First-principles data

crystal  space group  method  result
zirconium palladium arsenide (Zr3Pd4As4)  Pm  DFT (r2SCAN)  bulk modulus B0 134 GPa
intermetallic Sr3Ni4Ga2  C2/m  DFT (r2SCAN)  ΔHf -0.27 eV atom⁻¹
strontium copper iron oxide (Sr10CuFe4O20)  I4/m  r2SCAN+U  theoretical energy gap for the semiconducting spin direction 1.00 eV
bismuth nickel telluride (BiNi2Te3)  R-3m  r2SCAN+rVV10  ħω_p 4.23 eV; RMS Fermi velocity 6.02 ×10⁵ m/s; ρ0λ product 18.2 ×10⁻¹⁶ Ω m²; lowest Drude plasma frequency 3.06 eV; maximum plasma frequency 4.71 eV; figure of merit ρλ along the optimal transport axis 15.0 ×10⁻¹⁶ Ω m²